{"formula": "TiTaAl2", "sg": "C2/m", "case": "-0.75% uniaxial strain along [010]", "xc": "r2SCAN", "longest Ta–X distance (X = first-shell neighbor) [Å]": 2.873}
{"formula": "Ta2NbVO10", "sg": "#6", "case": "+1.5% strain applied along the [001] axis", "xc": "PBE", "longest Ta–X distance (X = first-shell neighbor) [Å]": 2.292, "strain averaged over the two transverse directions [%]": -0.533}
{"formula": "tantalum(V) oxide", "sg": "#65", "xc": "PBE", "longest Ta–X distance (X = first-shell neighbor) [Å]": 2.226}
{"formula": "Ta3Nb3C2N4", "sg": "#6", "case": "(010) biaxial strain, ε = -1.5%", "xc": "PBE", "longest Ta–X distance (X = first-shell neighbor) [Å]": 2.183, "perpendicular strain ε_⊥ along the (010) normal [%]": 0.680}
{"formula": "NaLiTaNbO6", "sg": "C2", "case": "-0.5% uniaxial strain along [001]", "xc": "PBE", "longest Ta–X distance (X = first-shell neighbor) [Å]": 2.053, "strain averaged over the two transverse directions [%]": 0.037}
{"formula": "orthorhombic lanthanum orthotantalate", "case": "(001) biaxial strain, ε = -3.6%", "xc": "PBE", "longest Ta–X distance (X = first-shell neighbor) [Å]": 2.220, "perpendicular strain ε_⊥ along the (001) normal [%]": 4.166}
{"formula": "TaPtSe4", "sg": "P2/m", "case": "at 3 GPa", "xc": "PBE+D3(BJ)", "longest Ta–X distance (X = first-shell neighbor) [Å]": 2.593, "ΔV/V_0 [%]": -5.941}
{"formula": "Ta3Ge4Si2", "sg": "#21", "case": "-1% strain applied along the [001] axis", "xc": "r2SCAN", "longest Ta–X distance (X = first-shell neighbor) [Å]": 2.911, "strain averaged over the two transverse directions [%]": 0.186}
{"formula": "TaNbP2", "sg": "Imm2", "case": "-1.2% biaxial strain in the (010) plane", "xc": "PBE", "longest Ta–X distance (X = first-shell neighbor) [Å]": 2.537, "perpendicular strain ε_⊥ along the (010) normal [%]": 1.062}
{"formula": "TaNb2CN2", "sg": "#71", "case": "(001) biaxial strain, ε = +3%", "xc": "PBEsol", "longest Ta–X distance (X = first-shell neighbor) [Å]": 2.265, "perpendicular strain ε_⊥ along the (001) normal [%]": -2.208}
{"formula": "TaNb5N6", "sg": "#25", "case": "+2% strain applied along the [100] axis", "xc": "PBE", "longest Ta–X distance (X = first-shell neighbor) [Å]": 2.242, "strain averaged over the two transverse directions [%]": -0.479}
{"formula": "TaNbO5", "sg": "#11", "case": "(001) biaxial strain, ε = +3.6%", "xc": "PBEsol", "longest Ta–X distance (X = first-shell neighbor) [Å]": 2.104, "perpendicular strain ε_⊥ along the (001) normal [%]": -2.087}
{"formula": "ordered Ta0.4Nb0.6C", "sg": "#71", "case": "-1.5% strain applied along the [100] axis", "xc": "r2SCAN", "longest Ta–X distance (X = first-shell neighbor) [Å]": 2.243, "strain averaged over the two transverse directions [%]": 0.350}
{"formula": "TaNb7C4N4", "sg": "#5", "case": "(001) biaxial strain, ε = +2.4%", "xc": "r2SCAN", "longest Ta–X distance (X = first-shell neighbor) [Å]": 2.267, "perpendicular strain ε_⊥ along the (001) normal [%]": -1.794}
{"formula": "TaTiWMo", "sg": "#59", "case": "+1.5% strain applied along the [100] axis", "xc": "r2SCAN", "longest Ta–X distance (X = first-shell neighbor) [Å]": 2.807, "strain averaged over the two transverse directions [%]": -0.511}
{"formula": "TaWMo2Se8", "sg": "Pmm2", "case": "+1% biaxial strain in the (010) plane", "xc": "PBE+D3(BJ)", "longest Ta–X distance (X = first-shell neighbor) [Å]": 2.575, "perpendicular strain ε_⊥ along the (010) normal [%]": -0.353}
{"formula": "TaW3Si3Ge", "sg": "#25", "case": "(100) biaxial strain, ε = -2.4%", "xc": "PBEsol", "longest Ta–X distance (X = first-shell neighbor) [Å]": 2.918, "perpendicular strain ε_⊥ along the (100) normal [%]": 2.768}
{"formula": "Ta2Nb2VN5", "sg": "#12", "case": "P = 6 GPa", "xc": "PBEsol", "longest Ta–X distance (X = first-shell neighbor) [Å]": 2.173, "ΔV/V_0 [%]": -1.711}
{"formula": "Ta2MoC3", "sg": "#12", "case": "-0.75% strain applied along the [001] axis", "xc": "r2SCAN", "longest Ta–X distance (X = first-shell neighbor) [Å]": 2.260, "strain averaged over the two transverse directions [%]": 0.198}
{"formula": "TaNbN2", "sg": "Pmm2", "case": "+3% biaxial strain in the (001) plane", "xc": "PBEsol", "longest Ta–X distance (X = first-shell neighbor) [Å]": 2.263, "perpendicular strain ε_⊥ along the (001) normal [%]": -1.561}
{"formula": "TiTaSiGe", "sg": "#47", "case": "(001) biaxial strain, ε = +2.25%", "xc": "PBEsol", "longest Ta–X distance (X = first-shell neighbor) [Å]": 2.974, "perpendicular strain ε_⊥ along the (001) normal [%]": -2.115}
{"formula": "Pb2BiTaO6", "sg": "#38", "case": "(001) biaxial strain, ε = -0.5%", "xc": "PBEsol", "longest Ta–X distance (X = first-shell neighbor) [Å]": 1.911, "perpendicular strain ε_⊥ along the (001) normal [%]": 0.895}
{"formula": "ZrTa2C3", "sg": "#12", "case": "(001) biaxial strain, ε = +1.5%", "xc": "PBEsol", "longest Ta–X distance (X = first-shell neighbor) [Å]": 2.278, "perpendicular strain ε_⊥ along the (001) normal [%]": -1.025}
{"formula": "CuTaS3", "sg": "Pnma", "case": "-2% biaxial strain in the (001) plane", "xc": "PBEsol", "longest Ta–X distance (X = first-shell neighbor) [Å]": 2.737, "perpendicular strain ε_⊥ along the (001) normal [%]": 1.778}